DFT results

## BeTe₂Zn (122) surface (Pmn2₁), outermost layer Te, subsurface Zn₂Be₂Te₂, from the bulk band edges
HSE06 hybrid DFT results
CBM depth below vacuum: 2.87 eV

## F₆MgTi (01-12) surface (R-3), outermost layer F, subsurface 2 F, from the bulk band edges
HSE06 hybrid DFT results
CBM depth below vacuum: 4.72 eV

## MgPdO3 (R3c), (10-11) surface, ending in O over Mg, O and Pd, from the bulk band edges
HSE06 hybrid DFT results
CBM depth below vacuum: 5.53 eV

## ordered CdTe₀.₂₅Se₀.₇₅ (010) surface (Pmm2), outermost layer CdTe, subsurface CdSe, from the bulk band edges
r2SCAN+rVV10 results
CBM depth below vacuum: 4.80 eV

## Bi₂O₉SrTa₂ (010) surface (Aea2), outermost layer a half-occupied layer of O, subsurface Ta, from the bulk band edges
HSE06 hybrid DFT results
CBM depth below vacuum: 5.70 eV
experiment: Bi2O9SrTa2 (Cmc21): electron affinity 3.4 eV (film, XPS)

## Cu₂In₂STe₃ (20-1) surface (C2), outermost layer Te, subsurface In, Te and In, from the bulk band edges
r2SCAN+rVV10 results
CBM depth below vacuum: 4.40 eV

## Cl₂MgO₈ (011) surface (P2₁/c), outermost layer O, subsurface a half-occupied layer of O, Cl and 2 O, from the bulk band edges
HSE06 hybrid DFT results
CBM depth below vacuum: 2.71 eV

## AsP₃Sn₂Zn₂ (110) surface (C2), outermost layer a half-occupied layer of Zn, subsurface As, from the bulk band edges
r2SCAN meta-GGA results
CBM depth below vacuum: 3.84 eV

## C₃Na₃O₉Y (010) surface (Ama2), outermost layer 2 O, subsurface 2 O and 2 O, from the bulk band edges
HSE06 hybrid DFT results
CBM depth below vacuum: 1.25 eV

## PdSe₃Si (100) surface (C2/m), outermost layer Se, subsurface Se and Pd, from the bulk band edges
r2SCAN+rVV10 results
CBM depth below vacuum: 4.62 eV

## 8H-SZn (10-10) surface, outermost layer Zn₃S₃, subsurface Zn₃S₃, from the bulk band edges
HSE06 hybrid DFT results
CBM depth below vacuum: 3.61 eV
experiment: SZn (phase not stated): electron affinity 3.9 eV (300 K)

## AsMgNa (101) surface (P4/nmm), outermost layer Na, subsurface Mg, from the bulk band edges
HSE06 hybrid DFT results
CBM depth below vacuum: 1.95 eV